Calculated properties

According to SevenNet-0 (machine-learned potential), Ir6TiV (space group P-6m2) (at 10 gigapascals) has an atomic volume of 13.9 Å^3/atom.

According to rVV10, Al3F4S4Sc (space group P3m1) (remark: doubtful) has a m_h* (harmonic average over directions) of 2.758 m₀.